GaN (gallium nitride) [P6<sub>3</sub>mc], N-site P at a c-type TSD, Burgers vector [0001], line along [0001], lowest core structure found, one defect per 10.4 Å of line by dielectric-dependent r2SCAN hybrid on r2SCAN geometries (remark: the same calculation in r2SCAN missed its lab check in Si; the core shifts or is rebuilt, so it depends on the defects' spacing) → binding energy to the dislocation (positive if they attract, Fermi level at mid-gap, charge +2 at the core and 0 in the bulk) 3.58 eV
reaction Al(EtCp)Cl* → AlCl* + (EtCp)* on Al/Co-terminated CoAl(110) by optB88-vdW//rev-vdW-DF2 (remark: the same calculation in rev-vdW-DF2 missed its lab check) → activation barrier from the adsorbed reactant 0.47 eV
a free-standing (-101) film of 8 cation layers cut from monoclinic (P21/c) Hf0.5Zr0.5O2, Hf and Zr in alternate planes, with 1 × (O replaced by 2 F) on each face per 35 Å² cell by r2SCAN+rVV10 (remark: not checked against measurements) → mean bond length in cation layer 1 (counted from the surface, mean of both faces) 2.075 Å, mean bond length in cation layer 2 (counted from the surface, mean of both faces) 2.134 Å, mean bond length in cation layer 3 (counted from the surface, mean of both faces) 2.135 Å, mean bond length in cation layer 4 (counted from the surface, mean of both faces) 2.134 Å
gaseous InMe2(vinyl), name: dimethyl(vinyl)indium by ωB97X-D3(BJ) → Hirshfeld charge on the In atom 0.59 e, Hirshfeld charge on each methyl ligand -0.19 e, Hirshfeld charge on the vinyl ligand -0.20 e
tetragonal (P42/nmc) ZrO2 with Ba on 6.25% of the cation sites and Mo on 6.25% of the cation sites, stress-free, one quasi-random Zr28Ba2Mo2O64 cell by DFT-r2SCAN (remark: not checked against measurements; the tetragonal cell is distorted, and is tetragonal only on average) → shortest edge of the pseudocubic cell 5.153 Å, middle edge of the pseudocubic cell 5.181 Å, longest edge of the pseudocubic cell 5.272 Å
splitting of a free ZnF(OH) molecule into neutral Zn(OH) and F fragments by CCSD(T)//ωB97X-D3(BJ) (remark: not checked against measurements) → bond dissociation energy at 0 K 5.38 eV
the C54 TiSi2(001) / 6.8 N atoms per nm² / C54 TiSi2(001) junction, listed from the bottom up, close-packed rows parallel, with a the shortest axis and c the longest by RPBE (remark: the same calculation in r2SCAN missed its lab check; an idealized interface) → work of separation (at the weakest cut) 1.70 J/m²
reaction ring-C6* → chain-C6* on Si-terminated MnP-type RhSi(011) (axes b < a < c), chain-C6: a chain of bare carbon atoms, ring-C6: a ring of bare carbon atoms by r2SCAN+rVV10//rev-vdW-DF2 (remark: not checked against measurements) → reaction energy (each species adsorbed separately) -0.94 eV
fragmentation of gaseous AlH<sub>2</sub>(CF<sub>3</sub>) into AlH<sub>2</sub> and CF<sub>3</sub>⁻ upon electron capture by PBE0-D3(BJ)//ωB97X-D3(BJ) (remark: not checked against measurements) → thermochemical threshold energy at 0 K 1.66 eV
yttrium-doped wurtzite AlN (16.7% of cation sites), (0001) film at -2% biaxial strain, one quasi-random Al40Y8N48 cell by DFT-r2SCAN (remark: the same calculation in r2SCAN+rVV10 missed its lab check) → optical permittivity perpendicular to c 4.68, optical permittivity along c 4.85
Mo (molybdenum) [Im-3m], in tension along [221], other stresses relaxed by DFT-r2SCAN → distance between the Mo-Mo neighbours that the load stretches most (at 12.5% tensile strain) 3.067 Å, distance between the Mo-Mo neighbours that the load stretches most (at 15% tensile strain) 3.137 Å, distance between the Mo-Mo neighbours that the load stretches most (at 17.5% tensile strain) 3.205 Å, distance between the Mo-Mo neighbours that the load stretches most (at 20% tensile strain) 3.272 Å
wurtzite cadmium sulfide [P6<sub>3</sub>mc], silicon-for-sulfur substitution by DD-RSH-CAM → distance from the Si atom to its nearest neighbour, S (charge +4) 2.29 Å, displacement of the Si atom from the lattice site (charge +4) 1.99 Å, distance from the Si atom to its nearest neighbour, S (charge +2) 2.24 Å, displacement of the Si atom from the lattice site (charge +2) 1.93 Å, distance from the Si atom to its nearest neighbour, Cd (charge 0) 2.57 Å, displacement of the Si atom from the lattice site (charge 0) 0.06 Å
gas-phase dissociative ionization e⁻ + Ir(hfac)(CO) → Ir(hfac)⁺ + CO + 2 e⁻, hfac: hexafluoroacetylacetonato by r2SCAN-D4//ωB97X-D3(BJ) (remark: not checked against measurements) → thermochemical threshold energy at 0 K 11.25 eV
aqueous cleavage of the B-O bond of [B(OH)F2-OSiH3]⁻ (a cluster model of borosilicate glass) by H3PO4, 3 further explicit waters, etchant at 1 mol/L, dissociative path by ωB97M-V/C-PCM//B3LYP-D4 (remark: this method missed its lab check; rough, as its top isn't a saddle) → Gibbs energy barrier at 25 °C (largest rise from the reactants or any minimum reached first) 57.6 kJ/mol, log10 of the Eyring rate per bond in s⁻¹ (25 °C, 1 mol/L of etchant) 2.7
TiAl<sub>3</sub> (titanium trialuminide) [I4/mmm], oxygen interstitial migration, at the highest saddle for diffusion in three dimensions, O next to 2 Al by DFT-r2SCAN → vibrational energy ħω of O in the fixed host (lower of two modes across the path) 20 meV, vibrational energy ħω of O in the fixed host (higher of two modes across the path) 104 meV
dissociative attachment process e + CF<sub>3</sub>OH → F + CF<sub>2</sub>OH⁻ in the gas phase, parent molecule: trifluoromethanol by PBE0-D3(BJ)//ωB97X-D3(BJ) (remark: not checked against measurements) → thermochemical threshold energy at 0 K 4.21 eV
ZrSi<sub>2</sub> (zirconium disilicide) [Cmcm], hydrogen in an interstitial position by LAK + defect scattering theory (remark: not checked against measurements) → residual resistivity in the dilute limit (averaged over directions) 4.85 μΩ cm per at.%
He–Mg pair (neutral atoms, isolated), lowest electronic state found, the interaction energy over the bare nuclei's repulsion by scalar-relativistic r2SCAN (remark: not checked against measurements) → screening function (0.25 Å apart) 0.286, screening function (0.3 Å apart) 0.237, screening function (0.35 Å apart) 0.203, screening function (0.4 Å apart) 0.178, screening function (0.45 Å apart) 0.159, screening function (0.5 Å apart) 0.142
TiO<sub>2</sub> in the brookite structure with substitution of 4 Si for Ti per 8 f.u., one quasi-random cell, stress-free by HSE06 on r2SCAN+rVV10 geometries (remark: the same calculation in r2SCAN+rVV10 missed its lab check; these methods wrongly put other TiO2 phases below rutile; the brookite cell's phonons weren't tested) → energy relative to the rutile phase -7.3 meV per formula unit
GeF<sub>3</sub>-SnH<sub>3</sub> (solvent: water), before any attack on the bond shown by the dash by B3LYP-D4/C-PCM → Ge-Sn distance (bond to the leaving group) 2.672 Å
Li–Ga pair (neutral atoms, isolated), lowest electronic state found, relative to the separate atoms by scalar-relativistic Hartree-Fock (remark: not checked against measurements) → interaction energy (2.2 Å apart) 0.016 eV
CsCl-type NiAl(110) with 4.3 O atoms per nm², deposited at random and annealed, mean of 2 samples, 93 Å² surface cell by LAK + Boltzmann transport (remark: the same calculation in r2SCAN missed its lab check on pure metals) → diffuseness 1 - p of electron scattering (share of drift momentum lost, 0 if specular) 0.840, added resistivity times thickness per surface of a thick film (averaged over current directions) 11.69 μΩ cm nm, added resistivity times thickness per surface of a thick film (current along [001]) 7.52 μΩ cm nm, added resistivity times thickness per surface of a thick film (current along [1-10]) 15.88 μΩ cm nm
reaction cyclo[C(CH2CH3)(Si)CHCHCHCH]* → (EtCp)* + Si* on Ni-terminated δ-Ni2Si(100) (axes b < a < c) by optB88-vdW//rev-vdW-DF2 (remark: not checked against measurements; the surface itself rearranges) → reaction energy (each species adsorbed separately) 0.00 eV
hydroxylated (-111) surface of monoclinic HfO<sub>2</sub> with 2.3 terminal OH/nm² and 2.3 bridging OH/nm², band of the Hf-O stretch of OH bonded to two Hf (mixed with the skeletal bend at Hf bonded to three Br and three O; one mode per cell) at the reacting site after the step O-H* + HfBr4 → O-HfBr3* + HBr, 1.3 nm² cell by r2SCAN+rVV10 (remark: the product may have lower forms; less sure, as it couples to atoms that were held) → share of the named motion in the band 44 %
P21/c monoclinic phase of Hf<sub>0.75</sub>Zr<sub>0.25</sub>O<sub>2</sub> with Ga dopants at 6.25% of cation sites and charge-neutralizing O vacancies at 1.56% of sites, stress-free, one quasi-random Hf23Zr7Ga2O63 cell by DFT-r2SCAN (remark: not checked against measurements) → theoretical band gap (counting any defect levels) 4.31 eV
Ni<sub>2</sub>SbTe<sub>2</sub> [P6<sub>3</sub>/mmc], r2SCAN structure by LAK + Boltzmann transport with a constant relaxation time (remark: the same calculation in r2SCAN missed its lab check on Hall coefficients for a constant mean free path; without dispersion, so weakly bound layers or chains may lie too far apart; a component's sign depends on the scattering that is assumed; so anisotropic that a polycrystal's value can lie far from the mean) → ordinary weak-field Hall coefficient at 295 K (negative if electron-like) (field along a) 6.72 ×10⁻¹⁰ m³/C, ordinary weak-field Hall coefficient at 295 K (negative if electron-like) (field along c) 7.81 ×10⁻¹⁰ m³/C, ordinary weak-field Hall coefficient at 295 K (negative if electron-like) (averaged over directions) 7.08 ×10⁻¹⁰ m³/C
rupture of the Si–N linkage upon NH<sub>2</sub>O⁻ attack on Si(NH<sub>2</sub>)<sub>3</sub>–NHSiH<sub>3</sub> (a molecular model of silicon nitride) in aqueous media, 3 further explicit waters, etchant at 1 mol/L, associative path by ωB97M-V/C-PCM//B3LYP-D4 (remark: this method missed its lab check; ωB97M-V's Si-N barriers are far below those from measured etch rates) → Gibbs energy barrier at 25 °C (largest rise from the reactants or any minimum reached first) 70.3 kJ/mol, log10 of the Eyring rate per bond in s⁻¹ (25 °C, 1 mol/L of etchant) 0.5
TaN (tantalum nitride) [P-6m2], WC-type structure, in compression along [10-10], other stresses relaxed by DFT-r2SCAN → stiffness of the softest long-wavelength acoustic wave (at 16% compressive strain) 45.2 GPa
Ti solute at the Cu Σ5(310)[001] STGB (fcc), 1.24 solute atoms per nm² by DFT-r2SCAN (remark: this method missed its lab check) → segregation energy from its most stable site in bulk Cu (negative if bound) (most stable site) -0.82 eV
CaNiIn4 [Cmcm], r2SCAN structure, axes a < c < b by DFT-PBEsol → mean Fermi velocity 8.06 ×10⁵ m/s
H interstitial in amorphous In-Ga-O (In:Ga = 1:5), Fermi level at the conduction band minimum, against ½H2 by HSE06 (relaxed in HSE06) (remark: a learned potential made the glass; the activation energy is too high, to judge by measurements) → standard deviation over samples of the lowest formation energy plus long-range migration barrier (charge +1) 0.07 eV
bare (0001) face of ruthenium, reaction PhNMe2 → C8H10N* + H* (by C-H scission; PhNMe2 = N,N-dimethylaniline), 1.01 nm² cell by r2SCAN+rVV10 (remark: this method missed its lab check on barriers) → activation barrier (from the adsorbed state) 0.75 eV, transition-state energy (relative to the separated reactants) -2.87 eV